Calculated properties

TaCu (No. 166) by HSE12s -> calculated bandgap energy 0.0 eV
C2H12Ga2N2 (P21/c), at 2 GPa by r2SCAN+rVV10 -> calculated bandgap energy 5.0 eV
HfZrMo2N4 (No. 156) by HSE06+D3(BJ) -> calculated bandgap energy 0.0 eV
Y2Au3Si (No. 25), +1.5% biaxial strain in the (100) plane by HSE06 hybrid DFT -> calculated bandgap energy 0.0 eV
PtIrCu2Al2 (No. 42) by HSE06 hybrid DFT -> calculated bandgap energy 0.0 eV
Na2InGaTe4 (No. 42) by PBE0 -> calculated bandgap energy 1.9 eV
Y3Sc3Ta2O14 (No. 5) by HSE06 hybrid DFT -> calculated bandgap energy 5.1 eV
Li7Cu (No. 65), on the lattice of Ag7Cu by HISS -> calculated bandgap energy 0.0 eV
PdN2F14 (No. 87), +4.5% biaxial strain in the (001) plane, other dimensions held by DFT-LDA -> calculated bandgap energy 2.2 eV
La2Cu2AlInGa4 (No. 25), +0.75% biaxial strain in the (100) plane by mBEEF (remark: doubtful: the cell isn't fully relaxed) -> calculated bandgap energy 0.0 eV
AgCuIn2S4 (No. 121), +2.25% shear strain between [001] and [110] by vdW-DF-cx -> calculated bandgap energy 0.0 eV
Ca2Ta2O7 (No. 12) by DFT (PBEsol) -> calculated bandgap energy 4.5 eV